DFT results

r²SCAN run on InAlP2 (P-4m2) with Cd on 6.25% of the In sites (6.8×10²⁰ cm⁻³), ordered alloy, periodic array of neutral dopants, at the undoped r2SCAN lattice, no spin-orbit coupling (remark: the same calculation in HSE06 missed its lab check) finished: calculated doping-induced change in the separation of the host-like conduction and valence band edges = -0.029 eV
TASK on r²SCAN geometries run on Mg-doped AlAs (F-43m, 3.4×10²⁰ cm⁻³, 1.56% of Al sites substituted), periodic array of neutral dopants, at the undoped r2SCAN lattice, no spin-orbit coupling (remark: the same calculation in HSE06 missed its lab check) finished: calculated doping-induced change in the separation of the host-like conduction and valence band edges = -0.032 eV
TASK on r²SCAN geometries run on Zn2SnO4 (P4122) with W on 25% of the Sn sites (3.1×10²¹ cm⁻³), periodic array of neutral dopants, at the undoped r2SCAN lattice, no spin-orbit coupling (remark: the same calculation in HSE06 missed its lab check; other states lie between the host-like edges) finished: calculated doping-induced change in the separation of the host-like conduction and valence band edges = 0.296 eV
r²SCAN run on AlN:S (P6₃mc) with [S] = 6.7×10²⁰ cm⁻³ (1.39% of N sites), periodic array of neutral dopants, at the undoped r2SCAN lattice, site symmetry m, no spin-orbit coupling (remark: not checked against measurements; other states lie between the host-like edges) finished: calculated doping-induced change in the separation of the host-like conduction and valence band edges = 0.053 eV
TASK on r²SCAN geometries run on InGaZnO4 (space group R3m) doped with 1.4×10²¹ cm⁻³ Te on 11.1% of the In sites, crystal with Ga and Zn in separate layers, periodic array of neutral dopants, at the undoped r2SCAN lattice, site symmetry m, no spin-orbit coupling (remark: the same calculation in HSE06 missed its lab check; another form is close in energy, and other methods may prefer it) finished: calculated doping-induced change in the separation of the host-like conduction and valence band edges = 0.160 eV
r²SCAN run on B-doped InP (F-43m, 3.1×10²⁰ cm⁻³, 1.56% of In sites substituted), periodic array of neutral dopants, at the undoped r2SCAN+rVV10 lattice, no spin-orbit coupling (remark: the same calculation in HSE06 missed its lab check) finished: calculated doping-induced change in the separation of the host-like conduction and valence band edges = -0.091 eV
TASK on r²SCAN geometries run on InP (F-43m) with Y on 1.56% of the In sites (3.1×10²⁰ cm⁻³), periodic array of neutral dopants, at the undoped r2SCAN+rVV10 lattice, no spin-orbit coupling (remark: the same calculation in HSE06 missed its lab check) finished: calculated doping-induced change in the separation of the host-like conduction and valence band edges = 0.053 eV
TASK on r²SCAN geometries run on 4H-SiC (P63mc) with Mn on 2.78% of the Si sites (1.3×10²¹ cm⁻³), periodic array of neutral dopants, site beside 4 C (quasi-cubic), at the undoped r2SCAN lattice, site symmetry 3m, no spin-orbit coupling (remark: not checked against measurements; another form is close in energy, and other methods may prefer it) finished: calculated doping-induced change in the separation of the host-like conduction and valence band edges = 0.138 eV
TASK on r²SCAN geometries run on MgZnO2 (Pmc21) with Si replacing 6.25% of the Mg atoms, i.e. 1.3×10²¹ Si atoms per cm³, ordered alloy, periodic array of neutral dopants, at the undoped r2SCAN lattice, no spin-orbit coupling (remark: the same calculation in HSE06 missed its lab check) finished: calculated doping-induced change in the separation of the host-like conduction and valence band edges = -0.255 eV
LAK on r²SCAN geometries run on 3C-SiC:B (F-43m, 1.56% of Si sites, [B] = 7.6×10²⁰ cm⁻³), periodic array of neutral dopants, at the undoped r2SCAN lattice, no spin-orbit coupling (remark: the same calculation in HSE06 missed its lab check) finished: calculated doping-induced change in the separation of the host-like conduction and valence band edges = -0.036 eV
TASK on r²SCAN geometries run on InGaZnO4 (space group R3m) doped with 1.4×10²¹ cm⁻³ Re on 11.1% of the In sites, crystal with Ga and Zn in separate layers, periodic array of neutral dopants, at the undoped r2SCAN lattice, no spin-orbit coupling (remark: the same calculation in HSE06 missed its lab check) finished: calculated doping-induced change in the separation of the host-like conduction and valence band edges = -0.017 eV
r²SCAN on r²SCAN+rVV10 geometries run on Se-site-doped 2H-MoSe2 (P63/mmc) with an atomic ratio F/(Se + F) of 1% (3.2×10²⁰ cm⁻³), bulk layered crystal, periodic array of neutral dopants, at the undoped r2SCAN+rVV10 lattice, site symmetry m, no spin-orbit coupling (remark: not checked against measurements; another form is close in energy, and other methods may prefer it; other states lie between the host-like edges) finished: calculated doping-induced change in the separation of the host-like conduction and valence band edges = 0.003 eV
r²SCAN run on S-doped BP (F-43m, 6.7×10²⁰ cm⁻³, 1.56% of P sites substituted), periodic array of neutral dopants, at the undoped r2SCAN lattice, no spin-orbit coupling (remark: the same calculation in HSE06 missed its lab check) finished: calculated doping-induced change in the separation of the host-like conduction and valence band edges = -0.019 eV
r²SCAN run on Si (Fd-3m) doped with 0.463 at.% substitutional N (2.3×10²⁰ cm⁻³), periodic array of neutral dopants, at the undoped r2SCAN lattice, site symmetry 3m, no spin-orbit coupling (remark: not checked against measurements; another form is close in energy, and other methods may prefer it; other states lie between the host-like edges) finished: calculated doping-induced change in the separation of the host-like conduction and valence band edges = 0.006 eV
LAK on r²SCAN geometries run on Mn-doped GaAs (F-43m, 6.9×10²⁰ cm⁻³, 3.12% of Ga sites substituted), periodic array of neutral dopants, at the undoped r2SCAN lattice, site symmetry -43m, no spin-orbit coupling (remark: the same calculation in HSE06 missed its lab check) finished: calculated doping-induced change in the separation of the host-like conduction and valence band edges = -0.040 eV
TASK on r²SCAN geometries run on Si-doped AlAs (F-43m, 3.4×10²⁰ cm⁻³, 1.56% of Al sites substituted), periodic array of neutral dopants, at the undoped r2SCAN lattice, no spin-orbit coupling (remark: the same calculation in HSE06 missed its lab check) finished: calculated doping-induced change in the separation of the host-like conduction and valence band edges = -0.047 eV
TASK on r²SCAN geometries run on MgZnO2 (Pmc21) with Ce replacing 6.25% of the Mg atoms, i.e. 1.3×10²¹ Ce atoms per cm³, ordered alloy, periodic array of neutral dopants, at the undoped r2SCAN lattice, no spin-orbit coupling (remark: the same calculation in HSE06 missed its lab check) finished: calculated doping-induced change in the separation of the host-like conduction and valence band edges = -0.059 eV
TASK on r²SCAN geometries run on 3C-SiC:V (F-43m, 1.56% of Si sites, [V] = 7.6×10²⁰ cm⁻³), periodic array of neutral dopants, at the undoped r2SCAN lattice, site symmetry -42m, no spin-orbit coupling (remark: not checked against measurements; another form is close in energy, and other methods may prefer it; other states lie between the host-like edges) finished: calculated doping-induced change in the separation of the host-like conduction and valence band edges = 0.045 eV
r²SCAN run on Zn2SnO4 (P4122) with Ce at 3.1×10²¹ cm⁻³ on 12.5% of Zn sites, periodic array of neutral dopants, site beside 4 O, at the undoped r2SCAN lattice, no spin-orbit coupling (remark: the same calculation in HSE06 missed its lab check) finished: calculated doping-induced change in the separation of the host-like conduction and valence band edges = 0.177 eV
r²SCAN on r²SCAN+rVV10 geometries run on P-3m1 HfS2 doped with 6.2×10^20 cm^-3 N on S sites (2.08% substitution), bulk layered crystal, periodic array of neutral dopants, at the undoped r2SCAN+rVV10 lattice, no spin-orbit coupling (remark: the same calculation in HSE06 missed its lab check) finished: calculated doping-induced change in the separation of the host-like conduction and valence band edges = 0.092 eV
TASK on r²SCAN geometries run on In-doped 4H-SiC (P6₃mc, 0.781% of C sites substituted, 3.8×10²⁰ cm⁻³), periodic array of neutral dopants, site beside 4 Si (hexagonal), at the undoped r2SCAN lattice, site symmetry 3m, no spin-orbit coupling (remark: not checked against measurements; another form is close in energy, and other methods may prefer it) finished: calculated doping-induced change in the separation of the host-like conduction and valence band edges = 0.040 eV
r²SCAN run on InAs (F-43m) with N on 3.12% of the As sites (5.6×10²⁰ cm⁻³), periodic array of neutral dopants, at the undoped r2SCAN+rVV10 lattice, no spin-orbit coupling (remark: the same calculation in HSE06 missed its lab check; the doped cell's gap is inverted; the doped cell is a semimetal) finished: calculated doping-induced change in the separation of the host-like conduction and valence band edges = -0.275 eV
r²SCAN run on selenium-doped 4H-SiC (P6_3mc) containing 1.3×10²¹ cm⁻³ of substitutional Se_Si (2.78% of that sublattice), periodic array of neutral dopants, site beside 4 C (quasi-cubic), at the undoped r2SCAN lattice, site symmetry 3m, no spin-orbit coupling (remark: not checked against measurements; another form is close in energy, and other methods may prefer it; other states lie between the host-like edges) finished: calculated doping-induced change in the separation of the host-like conduction and valence band edges = -0.052 eV
TASK on r²SCAN geometries run on AlAs (F-43m) with Ge on 3.12% of the As sites (6.8×10²⁰ cm⁻³), periodic array of neutral dopants, at the undoped r2SCAN lattice, no spin-orbit coupling (remark: the same calculation in HSE06 missed its lab check) finished: calculated doping-induced change in the separation of the host-like conduction and valence band edges = -0.173 eV